DFT results

| Crystal | Space group | Theory | Calculated minimum direct energy gap [eV] |
|---|---|---|---|
| PbB$_{2}$O$_{4}$ | #66 | PBEsol | 2.511 |